[HSE06] LaMnGe (lanthanum manganese germanide) (P4/nmm) (remark: doubtful): mean atomic volume = 23.8 Å³ per atom
[MACE-MPA-0 (machine-learned potential)] FeCo4Ga3 intermetallic (P4/mmm): incompressibility = 181 GPa